Simulation summary

Within r²SCAN, intermetallic IrPt$_3$ (P4/nmm) (remark: metallic, and in good metals electrons carry most of the heat) is found to have a bulk over shear modulus of 3.40, a longitudinal sound speed of 4.37 km/s, a transverse sound speed of 2.01 km/s, a mean sound speed of 2.26 km/s, a Debye temperature of 273 K and a minimum lattice thermal conductivity of 0.77 W/(m K).